Calculated properties

Mo2WS6, freestanding sheet, ε_biax = +1.6% in plane by GFN1-xTB (tight binding) -> theoretical Eg 1.23 eV
SiGe (Cm) by PBEsol -> minimum pair distance r_min around Si sites 2.350 Å
ordered Cd0.5Zn0.5Se (P6_3mc) by PET-MAD-S 1.6 (machine-learned potential) -> formation enthalpy -0.79 eV atom⁻¹
tungsten sulfide selenide (P-3m1) by r2SCAN+D3(BJ) -> formation enthalpy -0.78 eV atom⁻¹
niobium monophosphide (P-6m2) by SCAN -> formation enthalpy -1.07 eV atom⁻¹
ordered Ti0.5Zr0.5O2 (Cmmm), with the lattice vectors of HfZrO4 by PBE (remark: doubtful) -> average electron effective mass 1.11 m_e
MnVTa2 (P2/m), (001)-plane biaxial strain: -1% by SCAN -> average DOS within approximately ±0.2 eV of the Fermi level 0.935 states/eV per atom, avg. Fermi velocity vF 3.878 10⁵ m/s
TaCsS3 (P6_3mc), (0001)-plane biaxial strain: -1% by PET-OMat-S (machine-learned potential) -> E_strained − E_unstrained 0.553 meV atom⁻¹, avg. in-plane stress (+ = tension) -0.299 GPa